First-principles data

1. pristine Mo(110), reaction HfCl4 → HfCl3* + Cl*, 1.12 nm² cell, gas at 10 Pa: transition-state theory on rev-vdW-DF2//r2SCAN+rVV10 (remark: this method missed its lab check on sticking probabilities; an unconfirmed saddle; the product is barely a minimum; with estimated vibrations) log10 k_r (reverse reaction, k_r in s⁻¹) at 250 °C 12.6
2. SiO2 on Si0.75Ge0.25(110) strained to Si, Ge atom (bonded to 4 Si at 2.35 to 2.37 Å; 2.8 Å into the Si0.75Ge0.25 from the interface) in a stack: PBEsol ΔSCF on HSE06 geometries (remark: atoms' shifts narrowly missed their lab check; one small model of the interface) germanium 2p binding energy minus its average over the interior of the Si0.75Ge0.25 -0.11 eV, Ge 2p XPS shift (initial-state part, referenced to the average peak position inside the Si0.75Ge0.25) -0.15 eV, final-state term of ΔE_B(Ge 2p) relative to the mean line in the Si0.75Ge0.25 interior 0.04 eV
3. H interstitial in amorphous In-Ga-O (In:Ga = 1:1), 180-atom sample no. 7, Fermi level at the conduction band minimum, against ½H2: DD-PBE0 (remark: a learned potential made the glass; not checked against measurements; includes a lasting rearrangement of the glass) minimum E_form over sites (q = -1, hydroxyl next to 2 trapped electrons) -0.46 eV
4. beta-gallia, Ga_i defect, in its lowest form at each charge: HSE06 (remark: not checked against measurements) variation in defect formation energy with Fermi level at the top of the valence band, charge state +1, isotropic volume change of -1.5% 335 meV, variation in defect formation energy with Fermi level at the top of the valence band, charge state +1, isotropic volume change of +1.5% -327 meV, change in defect formation energy at +2% biaxial strain in the (001) plane for charge state +1, with the Fermi level at the VBM -534 meV, change in defect formation energy at -1% strain under uniaxial stress along [100], charge state +1, Fermi level at the VBM 103 meV, change in defect formation energy at +1% strain under uniaxial stress along [100], charge state +1, Fermi level at the VBM -105 meV
5. N-decorated O vacancy near the interface of amorphous Al2O3 on amorphous In3GaZn2O8, 6.7 Å into the amorphous In3GaZn2O8 from interface 2: HSE06 (remark: one site in one model; the defect moves or rebonds away from this site; a lower structure may be missing; includes a wider rearrangement of the stack; an unsure charge correction; not checked against measurements) E_reaction (passivation, N2 reservoir) at E_F = E_midgap of amorphous In3GaZn2O8, negative for exothermic 2.63 eV, energy change on passivation from NH3, evolving 3/2 H2, with the Fermi level at midgap of amorphous In3GaZn2O8 (exothermic < 0) 3.74 eV
6. Gd in place of Al at the 180° domain wall on (11-20) in wurtzite AlN, the armchair inversion boundary, charge 0, one defect per 107 Å² of wall, wall moving held flat: PBEsol on r2SCAN+rVV10 geometries (remark: not checked against measurements) E_a for the wall step through the defect, easier direction 1.688 eV, energy barrier for the domain wall to step through the defect in the harder direction 1.688 eV, largest overall uphill energy for the domain wall to get past the defect, easier of the two directions 1.987 eV, overall activation energy for the domain wall to cross the defect, harder direction 1.987 eV, total barrier to moving the same area of domain wall with no defect present 1.873 eV
7. hydrogenated amorphous silicon carbide (SiC:H) with 42% H (modelled as Si40C44H60), reaction Si-CH3 + H2O → Si-OH + CH4 of one molecule with one Si-CH3 bond, at one 1.85 Å bond picked for a low transition state, with the attacked Si bonded to 4 C, and the leaving C to 3 H and 1 Si at angles of 105°, 111° and 116° to the bond: r2SCAN+rVV10 (remark: the glass is a bond-switching model) change in zero-point energy on forming the prereaction complex from the gas-phase molecule and the empty glass 0.07 eV, ZPE of the transition state minus that of the free gas and the empty glass -0.05 eV, zero-point vibrational energy correction to ΔE_rxn (from the separated molecule and glass, by-product taken out to the gas phase) 0.00 eV
8. NiAs-type NiBi (P63/mmc): RPBE unit cell dimension a 4.2235 Å, c-axis length 5.3052 Å [lab value: a = 4.07, c = 5.34 Å (NiAs type, 55 at% Ni)]
9. reaction Si(OH)3-OAl(OH)2(H2O) + HF (aqueous Si–O cleavage, Al silicate cluster model), 3 further explicit waters, etchant at 1 mol/L, associative path: ωB97M-V/SMD//B3LYP-D4 (remark: this method missed its lab check; includes the metal's uptake of water; the metal may hold too few waters; forms with a further bridge, which can be much lower, were left out) ΔG_RC relative to isolated reactants (T = 25 °C) -16.1 kJ/mol, ΔG_TS1 vs. isolated reactants (Si–F bond making plus 2 H transfers, T = 25 °C) 42.1 kJ/mol, ΔG of the first intermediate (adduct) vs. separated reactants at 25 °C 32.3 kJ/mol, free energy of intermediate 2 (an adduct) with respect to the isolated reactants at 25 °C 10.1 kJ/mol, ΔG‡ for H transfer via TS3 measured from the separated reactants at 25 °C 28.0 kJ/mol, relative Gibbs energy of intermediate 3 (adduct, 25 °C, separated reactants = 0) 22.5 kJ/mol
10. isolated Ru atom dissolved in borosilicate glass (B/Si = 4/15), charge -1, mean over cells' lowest sites: r2SCAN (remark: this method missed its lab check; the glass is a bond-switching model) d_min(Ru–X), X = any neighbouring atom 1.98 Å
11. In-Zn-O in the amorphous phase (In:Zn at. ratio 1:5), In atom (neighbours O at 2.11, 2.12 and 2.18 Å; nearest metal Zn at 2.85 Å; 1.72 Å from the defect) with the most spin in its sphere at an O vacancy holding one H (charge 0; as H on metal; the missing O was bonded to 1 In and 2 Zn; nearest metals In at 1.7 Å, Zn at 2.2 Å, Zn at 2.5 Å, Zn at 2.6 Å and Zn at 3.1 Å): HSE06 on r2SCAN geometries (remark: a learned potential made the glass; this form is never the stable one in HSE06) s-projected atomic spin population (PAW sphere) 0.165 electrons, n_p↑ − n_p↓ within the atomic PAW sphere 0.101 electrons, n_d↑ − n_d↓ in the atom's PAW sphere 0.003 electrons
12. aqueous conversion of [WO2(O2)(OH)]⁻ (roughly trigonal bipyramidal, singlet, ligand bound by 2 O) to [WO2(O2)(OH)(H2O)]⁻ (octahedral, singlet, ligand bound by 2 O), balanced by liquid water; ligand, in any protonation state: peroxide: ωB97M-V/SMD//B3LYP-D4 with no outer waters (remark: not checked against measurements) standard ΔG at 25 °C 19.9 kJ/mol
13. hydroxylated hexagonal La2O3(0001) (10.0 OH/nm²), reaction aniline → NHPh* + H* (by N-H scission), 1.20 nm² cell: r2SCAN+rVV10 (remark: this method missed its lab check on barriers; the slab has a lower form; the surface has many forms, and lower ones may exist) transition-state energy relative to the separated reactants -0.76 eV
14. gaseous Al(EtCp)Me2⁺, doublet, cation of: (ethylcyclopentadienyl)dimethylaluminium: ωB97X-D3(BJ) charge on the Al atom from Hirshfeld population analysis (HPA) 0.57 e, Hirshfeld fragment charge q(EtCp) 0.61 e, minimum Hirshfeld partial charge on any one CH3 ligand -0.10 e, highest Hirshfeld charge on any one methyl ligand -0.09 e, net Hirshfeld spin population at the Al site 0.03, Hirshfeld spin population on the ethylcyclopentadienyl ligand 0.85
15. P in place of one Ir atom in the top plane of the stepped Ir(211) surface: rev-vdW-DF2 h_P above the clean-surface top atomic plane -0.17 Å, displacement Δr of P from its nominal lattice site 0.21 Å, shortest d(P–Ir) 2.47 Å, Bader effective charge of P 0.04 e, maximum relaxation distance of any host atom 0.11 Å
16. bond scission step SiHN(C(CH3)(NCH(CH3)2))(CH(CH3)2)(a) → SiN(C(CH3)(NCH(CH3)2))(CH(CH3)2)(a) + H(a) on the Cu(111) facet: harmonic transition-state theory on r2SCAN+rVV10//rev-vdW-DF2 (remark: the same calculation in rev-vdW-DF2 missed its lab check on barriers) log10 k_fwd (s⁻¹) at 200 °C 10.5, log10 k_fwd (s⁻¹) at 300 °C 11.0, log10 k_fwd (s⁻¹) at 400 °C 11.4, log10 of the reverse reaction rate per site in s⁻¹ at unit coverages and 300 °C 8.8
17. the gas-phase reaction NiCl2(SMe2) → NiCl2 + Me2S: PBE0-D3(BJ) reactant Ni-S distance to the leaving group 2.313 Å, total Wiberg-Mayer bond order to the dissociating ligand 0.39, relaxed force constant of the breaking bond 90 N/m, sum of Bader atomic charges over the leaving ligand in the reactant 0.22 e, D_e to unrelaxed fragments 133 kJ/mol
18. free pair of neutral tungsten and osmium atoms, lowest electronic state found: scalar-relativistic r2SCAN highest occupied orbital eigenvalue ε_H at 1.6 Å -3.71 eV, highest occupied orbital eigenvalue ε_H at 1.8 Å -4.05 eV, highest occupied orbital eigenvalue ε_H at 2 Å -4.23 eV
19. amorphous In-Ga-Zn oxide (In:Ga:Zn = 4:1:1), O atom (bonded to 3 In and 1 Zn; 3.47 Å from the defect) at an O vacancy holding two H (charge +2; as one H on metal and a hydroxyl; the missing O was bonded to 3 In and 1 Ga; nearest metals In at 2.2 Å, In at 2.2 Å, In at 2.3 Å, Ga at 2.4 Å and In at 3.1 Å): HSE06 on r2SCAN geometries (remark: such values missed their lab check; a learned potential made the glass) C_Q(¹⁷O) 3.02 MHz
20. m-HfO2(001)/a-SiO2 heterostructure, Si atom (bonded to 3 O at 1.68 to 1.70 Å and 1 Hf at 2.75 Å; 1.8 Å from the defect's centre; 0.7 Å into the amorphous SiO2 from the interface) at an O vacancy (charge -1; spin moment 1 μB; 0.5 Å into the monoclinic HfO2 from the interface) in a stack: HSE06 (remark: one small model of the interface) IAO partial charge on Si in the ground state 1.08 e
21. clean (100) surface of TiN, reaction [C5H7O2]* + Zr(NMe2)4 → NMe2* + [C5H7O2]Zr(NMe2)3* (Zr(NMe2)4 = tetrakis(dimethylamido)zirconium) at a full inhibitor layer of acetylacetone (enol) (bound by Hacac → C5H7O2* + ½ H2; 3.4 per nm²), less one molecule per cell,, 1.78 nm² cell, gas at 10 Pa: transition-state theory on r2SCAN+rVV10 (remark: not checked against measurements; other bonds change too; with estimated vibrations) log10 k_r (reverse reaction, k_r in s⁻¹) at 250 °C 3.2
22. Ga-Zn-O in the amorphous phase (Ga:Zn at. ratio 1:5), O atom (bonded to 4 Zn; 3.23 Å from the defect) at an O vacancy (charge +2; the missing O was bonded to 4 Zn; nearest metals Zn at 2.4 Å, Zn at 2.5 Å, Zn at 2.5 Å, Zn at 2.7 Å and Zn at 3.6 Å): r2SCAN (remark: not checked against measurements; a learned potential made the glass; without the cell's charged background, about 0.2 eV higher per unit of positive charge; with the core hole its sign may differ) O 1s binding energy shift without final-state effects, relative to the O average in the defect-free film 0.23 eV, O 1s binding energy shift without final-state effects, relative to the same atom in the absence of the defect 0.40 eV
23. the gas-phase dissociative ionization e⁻ + B(OiPr)3 → B(OiPr)2 + OiPr⁺ (rearranged) + 2 e⁻: B2GP-PLYP-D3(BJ)//ωB97X-D3(BJ) (remark: not checked against measurements) 0 K thermochemical threshold energy 11.42 eV
24. reaction ZrI2* + H* → ZrI* + HI* on Si-terminated ZrSi2(021) (axes c < a < b): optB88-vdW//rev-vdW-DF2 (remark: the same calculation in rev-vdW-DF2 missed its lab check; probably too high; only an estimate, as no saddle converged) activation energy relative to the separately adsorbed reactants 2.36 eV
25. GaMe3 adsorbed on Si(100)-(2×1), with one OH and one H on each dimer, and every OH on the same side of the row, coverage 0.85 per nm², intact: RPA@PBEsol//r2SCAN+rVV10 (remark: not checked against measurements) adsorption energy, negative when adsorption is favourable -0.72 eV
26. TaN(100) (cubic, clean, distorted), surface Ta atom (bonded to 5 N, and to C of the adsorbate; 0.7 Å below the adsorbate-free surface's top heavy atom) beside reacted hexafluorobutadiene (split into C4F2 (on N and Ta) and 4 × F (on Ta)), coverage 0.65 per nm²: r2SCAN on r2SCAN+rVV10 geometries (remark: the thin slab distorts; the surface is metastable, as it has a lower form; other products may be lower) ground-state Bader charge of Ta 1.72 e, Bader atomic charge q(Ta) in the core-hole final state, hole charge counted 1.21 e
27. O interstitial in amorphous In-Zn-O (In:Zn = 1:1), at a site where it rests at charge 0 as a peroxide ion, with O bonded to Zn at 1.96 Å, In at 2.13 Å, and O bonded to Zn at 1.92 Å, In at 2.35 Å: HISS (remark: a learned potential made the glass; not checked against measurements, and a related check on crystals missed; a single hole may be bound too weakly; one site in one model; a lower form of another sort isn't counted) (0/-) charge transition level below the CBM 0.81 eV, (-/2-) charge transition level below the CBM 1.29 eV, (0/-) charge transition level above the VBM 1.94 eV, (-/2-) charge transition level above the VBM 1.47 eV
28. amorphous SiCN:H with a hydrogen content of 39 at.% (simulation cell Si36N22C28H54), one Kr atom, at one cell's bottleneck, centred 1.34 Å from the nearest atom of the undisturbed glass, closest contact Kr to H 2.40 Å: r2SCAN+rVV10 (remark: the glass is a bond-switching model) length of the diffusive jump over the energy barrier 4.5 Å, max. net displacement of a matrix atom in the diffusion jump 2.1 Å, energy barrier for that single jump from its higher-energy side at coarser settings 0.29 eV, hopping barrier for that one jump from its deeper minimum, using coarser settings 2.25 eV
29. Ni(111) with adsorbed CH2C(O)NC: rev-vdW-DF2 (remark: this method missed its lab check) formation energy referenced to gas-phase CH4, NH3, H2O and H2 4.67 eV
30. gaseous TiHF2, name: difluorohydridotitanium: binary-encounter-Bethe (BEB) theory on Hartree-Fock orbitals with an ωB97M-V threshold (remark: not checked against measurements; Hartree-Fock's electronic state may differ from DFT's) Maxwellian electron-impact ionization rate coefficient at T_e = 2 eV 1.1e-16 m³/s, Maxwellian electron-impact ionization rate coefficient at T_e = 3 eV 8.5e-16 m³/s, Maxwellian electron-impact ionization rate coefficient at T_e = 5 eV 5.6e-15 m³/s, Maxwellian electron-impact ionization rate coefficient at T_e = 10 eV 3.1e-14 m³/s
31. HfF4(100) with one added HfF4 unit, reaction Hf(py)* + pyridine(g) → Hf(py)2* (py = pyridine) at the added Hf atom (originally bonded to 6 F), 1.52 nm² cell: r2SCAN+rVV10 (remark: not checked against measurements) ligand uptake energy (negative = exothermic) -1.62 eV
32. gas-phase reaction BH2Et → BH2 + Et: CCSD(T)//PBE0-D3(BJ) (remark: not checked against measurements) bond dissociation enthalpy at 298 K 421.9 kJ/mol